DFT results

Crystal & Symmetry & Case & Theory & Result & expt. \\
\hline
hexagonal Gd2O3 & P-3m1 & +1.6% biaxial strain in the (11-20) plane, other dimensions held & r²SCAN & magnetic moment 2.80 μB/atom & - \\
ZnSe & P63/mmc & - & r²SCAN-L & formation energy -0.47 eV/atom & ZnSe (F-43m): formation enthalpy -163 kJ/mol \\